DFT results

Task: estimate the DFT (r2SCAN) result for the F–C complex (F_C–C_Si) in 4H-SiC (4H, q = +2, Cs symmetry).
Answer: mean separation of the defect's carbon atom from 3 neighbouring carbon atoms 1.570 Å, average distance between the defect F atom and 2 neighboring Si atoms 1.900 Å and total spin magnetic moment 1 μ_B